Calculations on the Zr–F complex (ZrLa–FO) in hexagonal lanthanum sesquioxide (charge +1, spin 1/2, on the O site with 6 La at a mean 2.73 Å, about C1 symmetry, nucleus: La with 6 O at 2.32 to 2.66 Å and 1 F at 2.76 Å, 4.08 Å from the atom with the most spin) with PBEsol on HSE06 geometries yield a spin density integrated over the atom's Voronoi cell of 0.009 electrons.

With DD-PBE0 on HSE06 geometries, we obtain for the Te–Si complex (TeP–SiGa) in zinc-blende gallium monophosphide in F4̄3m (charge +1, spin 1/2, about C3v symmetry, nucleus: P with 4 Ga at 2.36 Å, 5.52 Å from the atom with the most spin, mean of 3 alike) (remark: this charge is never the stable one) a spin density integrated over the atom's Voronoi cell of 0.011 electrons.

With r2SCAN on HSE06 geometries, we obtain for the F–Ca complex (FO–CaHf) in m-hafnium(IV) oxide (charge 0, spin 1/2, on the O site with 3 Hf at a mean 2.08 Å, about C1 symmetry, nucleus: Hf with 7 O at 1.98 to 2.30 Å, 2.12 Å from the atom with the most spin) (remark: this charge is never the stable one) a spin density integrated over the atom's Voronoi cell of -0.011 electrons.

With r2SCAN on HSE06 geometries, we obtain for the Ga–Al complex (GaSn–AlSn) in rutile tin(IV) oxide in P4₂/mnm (charge -1, spin 1/2, about Cs symmetry, nucleus: Sn with 6 O at 2.06 to 2.09 Å, 4.75 Å from the atom with the most spin) a spin density integrated over the atom's Voronoi cell of -0.001 electrons.

With PBEsol on HSE06 geometries, we obtain for Si on Hf's site next to Ta on Hf's site in HfZrO4 in Pc (polar orthorhombic phase, Hf and Zr in alternate (001) planes, charge 0, spin 1/2, about C1 symmetry, nucleus: Zr with 7 O at 2.06 to 2.26 Å, 3.35 Å from the atom with the most spin) (remark: this charge is never the stable one) a spin density integrated over the atom's Voronoi cell of 0.044 electrons.

With HSE, we obtain for Ag on Zn's site next to Sn on Zn's site in wurtzite ZnO in P63mc (charge +2, spin 1/2, about C1 symmetry, nucleus: Zn with 4 O at 1.96 to 1.98 Å, 3.47 Å from the atom with the most spin) a spin density integrated over the atom's Voronoi cell of 0.004 electrons, a net s-electron spin within the atom's projector augmented-wave sphere of -0.001 electrons and a d-projected spin magnetization within the atom's PAW sphere of 0.006 electrons.

Calculations on the Nb–La complex (NbZr–LaZr) in monoclinic zirconium(IV) oxide in P2₁/c (charge -1, spin 1/2, about C1 symmetry, nucleus: La with 7 O at 2.27 to 2.45 Å, part of the defect, 3.37 Å from the atom with the most spin) with PBEsol on HSE06 geometries yield a spin density integrated over the atom's Voronoi cell of 0.003 electrons.

Calculations on the H–Y complex (Hᵢ–Y_Ti) in anatase titanium(IV) oxide (charge +1, spin 1/2, about Cs symmetry, nucleus: Y with 6 O at 2.14 to 2.34 Å, part of the defect, 2.34 Å from the atom with the most spin) with HSE (remark: a lower, rearranged state exists) yield a spin density integrated over the atom's Voronoi cell of -0.002 electrons, a net s-electron spin within the atom's projector augmented-wave sphere of -0.001 electrons, a p-orbital spin population in the atom's PAW sphere of -0.002 electrons and a d-projected spin magnetization within the atom's PAW sphere of -0.003 electrons.

Calculations on the Cl–Be complex (ClC–BeSi) in 4H-carborundum (4H polytype, charge 0, spin 1/2, on the hexagonal site of C and the quasi-cubic site of Si, about C1 symmetry, nucleus: Si with 4 C at 1.88 to 1.89 Å and 1 Si at 2.63 Å, 2.63 Å from the atom with the most spin) with r2SCAN on HSE06 geometries yield a spin density integrated over the atom's Voronoi cell of 0.056 electrons.

With PBEsol on HSE06 geometries, we obtain for the vacancy–Sb complex (VGe–SbGe) in rutile germanium(IV) oxide in P4₂/mnm (charge -2, spin 1/2, about C1 symmetry, nucleus: Sb with 6 O at 1.86 to 2.04 Å, part of the defect, 4.44 Å from the atom with the most spin) a spin density integrated over the atom's Voronoi cell of 0.000 electrons.

With r2SCAN on HSE06 geometries, we obtain for Sn on Si's site next to Sn on Si's site in alpha-quartz SiO2 in P3221 (charge -1, spin 1/2, about C1 symmetry, nucleus: Sn with 4 O at 1.93 to 1.97 Å, part of the defect, 1.97 Å from the atom with the most spin) (remark: a lower, rearranged state exists) a spin density integrated over the atom's Voronoi cell of 0.141 electrons.

With HSE, we obtain for Mn on Ga's site next to Si on Ga's site in wurtzite GaN in P63mc (charge +1, spin 2, about Cs symmetry, nucleus: Ga with 4 N at 1.94 to 1.95 Å, 3.2 Å from the atom with the most spin, mean of 2 alike) a spin density integrated over the atom's Voronoi cell of 0.010 electrons, a net s-electron spin within the atom's projector augmented-wave sphere of 0.004 electrons, a p-orbital spin population in the atom's PAW sphere of 0.007 electrons and a d-projected spin magnetization within the atom's PAW sphere of 0.001 electrons.

Calculations on the Be–Al complex (BeC–AlC) in diamond (carbon) (charge +1, spin 1, about C3v symmetry, nucleus: C with 3 C at 1.51 to 1.58 Å, 1 Be at 1.66 Å and 1 Al at 2.14 Å, 3.02 Å from the atom with the most spin, mean of 3 alike) with r2SCAN on HSE06 geometries yield a spin density integrated over the atom's Voronoi cell of 0.038 electrons.

Calculations on F on O's site next to F on O's site in cubic Y2O3 in Ia-3 (charge +1, spin 1/2, about C1 symmetry, nucleus: O with 4 Y at 2.21 to 2.30 Å, 4.66 Å from the atom with the most spin) with r2SCAN on HSE06 geometries (remark: this charge is never the stable one) yield a spin density integrated over the atom's Voronoi cell of 0.068 electrons.

With r2SCAN on HSE06 geometries, we obtain for Cu on Ge's site in diamond-cubic Ge in Fd-3m (at the measured lattice, charge -1, spin 1, about C3v symmetry, nucleus: Ge with 1 Cu at 2.31 Å and 3 Ge at 2.45 Å, 2.31 Å from the atom with the most spin) (remark: the ground state is unsure; probably depends on the cell's size; sensitive to the k-mesh) a spin density integrated over the atom's Voronoi cell of 0.005 electrons.

With DD-PBE0 on HSE06 geometries, we obtain for the O–B complex (ON–BSi) in sinoite (disilicon dinitride oxide) (charge +1, spin 1/2, about C1 symmetry, nucleus: Si with 1 O at 1.61 Å and 3 N at 1.70 to 1.84 Å, 1.84 Å from the atom with the most spin) a spin density integrated over the atom's Voronoi cell of -0.006 electrons.